## M'-type TaGdO₄, substitutional Hf impurity at the Ta site (Hf_Ta), 25% Hf doping
r2SCAN results
net spin magnetization integrated over the cell: 27 μ_B
maximum site-projected spin moment: 6.745 μ_B

## AlZnFe₂ in P4/mmm, #123, neutral Zn on the Fe site (Zn_Fe), supercell of 32 atoms
r2SCAN results
remark: doubtful
net spin magnetization integrated over the cell: 36.24 μ_B

## SnHgCu₂S₄ in I-42m, #121, substitutional Mo impurity at the Hg site (Mo_Hg), 1/4 substitution
r²SCAN+rVV10 results
remark: doubtful: the moment doesn't fit the electron count, so bands are partly filled on this k-mesh
net spin magnetization integrated over the cell: 1.111 μ_B
maximum site-projected spin moment: 0.739 μ_B

## AlCrHfC in P-6m2, #187, neutral Al self-interstitial (Alᵢ), supercell of 32 atoms
HSE06 results
remark: doubtful
net spin magnetization integrated over the cell: 17.22 μ_B

## LiH₂OCl in Pmma, #51, substitutional N impurity at the O site (N_O), 1/8 substitution
PBEsol results
net spin magnetization integrated over the cell: 1 μ_B
maximum site-projected spin moment: 0.293 μ_B

## β-NaFeO2-type MgSiN₂, substitutional Pt impurity at the Si site (Pt_Si), 1/8 substitution
HLE16 results
net spin magnetization integrated over the cell: 2.001 μ_B
maximum site-projected spin moment: 0.761 μ_B

## PdSe₂O₅ in C2/c, #15, substitutional Sb impurity at the Se site (Sb_Se), 1/8 substitution
r²SCAN+rVV10 results
net spin magnetization integrated over the cell: 1 μ_B
maximum site-projected spin moment: 0.265 μ_B

## KHSeO3 in P-1, N substituting for O (next to 1 H and 1 Se), 1 in 12
mBEEF results
net spin magnetization integrated over the cell: 1 μ_B
maximum site-projected spin moment: 0.568 μ_B

## half-Heusler PtTiGe, substitutional Br impurity at the Ge site (Br_Ge), 1/8 substitution
optB86b-vdW results
remark: doubtful: the moment doesn't fit the electron count, so bands are partly filled on this k-mesh
net spin magnetization integrated over the cell: 0.555 μ_B
maximum site-projected spin moment: 0.064 μ_B

## Na6CoSe4 in P63mc, neutral Se vacancy (7-fold site), 44-atom cell
AM05 results
remark: doubtful: the moment doesn't fit the electron count, so bands are partly filled on this k-mesh
net spin magnetization integrated over the cell: 10.11 μ_B
maximum site-projected spin moment: 2.194 μ_B

## SnMnLi₂Se₄ in I-4, #82, substitutional Sb impurity at the Mn site (Sb_Mn), 1/4 substitution
BEEF-vdW results
remark: doubtful: the moment doesn't fit the electron count, so bands are partly filled on this k-mesh
net spin magnetization integrated over the cell: 4.366 μ_B
maximum site-projected spin moment: 4.248 μ_B

## HfGeO4 in I41/a, Ir substituting for Ge, 25% Ir
PBEsol results
net spin magnetization integrated over the cell: 1 μ_B
maximum site-projected spin moment: 0.488 μ_B

## cotunnite HfO2 in Pnma, Lu substituting for Hf, 1 in 8
r²SCAN+rVV10 results
remark: doubtful: the moment doesn't fit the electron count, so bands are partly filled on this k-mesh
net spin magnetization integrated over the cell: 0.694 μ_B
maximum site-projected spin moment: 0.079 μ_B

## YAP (AlYO₃), substitutional Mo impurity at the Al site (Mo_Al), 1/8 substitution
r2SCAN results
net spin magnetization integrated over the cell: 3 μ_B

## AlInMgTe₄ in I-4, #82, substitutional Hf impurity at the In site (Hf_In), 1/5 substitution
LAK results
net spin magnetization integrated over the cell: 1 μ_B
maximum site-projected spin moment: 0.597 μ_B

## hexagonal InYO₃ in P6₃cm, #185, substitutional Pb impurity at the In site (Pb_In), 1/6 substitution
r2SCAN results
net spin magnetization integrated over the cell: 0.998 μ_B
maximum site-projected spin moment: 0.204 μ_B